HSE06 hybrid DFT predicts that interstitial H in the Al₂O₃/Si(001) interface region (0.0 Å into the amorphous Al2O3 from interface 2, the lower (001) face of Si against Al2O3, bonded to 1 Si at charge +1, bonded to 1 Si at charge -1) (remark: one site in one model; shallow levels aren't counted) has a charge state of lowest formation energy with E_F at the silicon valence band edge of 1 e and a stable charge state at the Si CBM of -1 e.

harmonic transition-state theory on rev-vdW-DF2 gives the surface reaction SiHCl₃* → SiCl₃* + H* on CsCl-type RuSi (110), Ru/Si-terminated, carrying 12.3 O per nm² beforehand (A = 0.97 nm²) (remark: this method missed its lab check on clean surfaces' barriers; the layer has a lower arrangement that the search missed; the barrier may be too high, as the path starts above the reactants' lowest state; the surface itself rearranges; counts from the reactant's rearranged layer; the top may be too high, as its layer is in a higher form than the reactant's; the search may have missed a lower arrangement of the layer; may include a further rebuilding of the surface; may be too fast, as any rise to the separated fragments isn't counted) a decadic logarithm of the reactive sticking coefficient at 300 °C in the absence of blocking by the layer of -14.5.